{"compound": "monoclinic HfO2", "space_group": "P21/c", "system": "Sr on Hf's site next to Ta on Hf's site, charge -2, spin 1/2, about C1 symmetry, nucleus: Ta with 7 O at 1.94 to 2.29 Å, part of the defect and with the most spin", "method": "HSE06", "remark": "transition-metal guests' couplings missed their lab check; the orbital term is left out, and may be large; the isotropic part lacks core polarization; in a test radical the isotropic part was over 25% off the all-electron value", "¹⁸¹Ta anisotropic hyperfine parameter b (A∥ = a + 2b) [MHz]": -71.5}
{"compound": "monoclinic ZrO2", "space_group": "P21/c", "system": "(Sc_Zr–Ta_Zr) defect complex, charge -1, spin 1/2, about C1 symmetry, nucleus: Ta with 7 O at 2.02 to 2.24 Å, part of the defect and with the most spin", "method": "DD-PBE0 on HSE06 geometries", "remark": "transition-metal guests' couplings missed their lab check; the orbital term is left out, and may be large; the isotropic part lacks core polarization", "¹⁸¹Ta anisotropic hyperfine parameter b (A∥ = a + 2b) [MHz]": 67.9}